Task: estimate the r2SCAN result for the lead gallium plutonium oxide PbGaPuO5 (C2/c).
Answer: valence-band effective DOS at 300 K 2.8e+20 cm^-3, VB1–VB2 splitting in the spin channel of the VBM 0.03 eV and energy spacing ΔE between the α- and β-spin valence-band tops 0.69 eV

Task: estimate the r2SCAN+U result for the silver vanadium fluoride Ag2VF6 (P21/c).
Answer: valence-band effective DOS at 300 K 1.2e+21 cm^-3, VB1–VB2 splitting in the spin channel of the VBM 0.00 eV and energy spacing ΔE between the α- and β-spin valence-band tops 0.34 eV

Task: estimate the r2SCAN+rVV10 result for Am4OBr6 (P63mc).
Answer: valence-band effective DOS at 300 K 4.3e+20 cm^-3 and VB1–VB2 splitting in the spin channel of the VBM 0.00 eV

Q: What does r2SCAN+rVV10 give for the potassium cerium manganese selenide K2Ce2MnSe6 (C2/m)?
A: The valence-band effective DOS at 300 K is 7.6e+20 cm^-3, the VB1–VB2 splitting in the spin channel of the VBM is 0.08 eV and the energy spacing ΔE between the α- and β-spin valence-band tops is 0.66 eV.

Task: estimate the r2SCAN+rVV10 result for the potassium calcium uranium sulfide K2CaUS4 (P2/m).
Answer: valence-band effective DOS at 300 K 1.3e+20 cm^-3, VB1–VB2 splitting in the spin channel of the VBM 0.39 eV and energy spacing ΔE between the α- and β-spin valence-band tops 1.66 eV

Q: What does r2SCAN+U give for LiCrVP2O8F2 (P1)?
A: The valence-band effective DOS at 300 K is 9.7e+19 cm^-3, the VB1–VB2 splitting in the spin channel of the VBM is 0.28 eV and the energy spacing ΔE between the α- and β-spin valence-band tops is 1.05 eV.

Task: estimate the r2SCAN+rVV10 result for Mn2GeSe4 (I-4).
Answer: valence-band effective DOS at 300 K 1.1e+20 cm^-3, VB1–VB2 splitting in the spin channel of the VBM 0.00 eV and energy spacing ΔE between the α- and β-spin valence-band tops 0.27 eV

Q: What does r2SCAN+U give for Na2CrSiO7C (P21/m)?
A: The valence-band effective DOS at 300 K is 1.3e+20 cm^-3, the VB1–VB2 splitting in the spin channel of the VBM is 0.22 eV and the energy spacing ΔE between the α- and β-spin valence-band tops is 0.61 eV.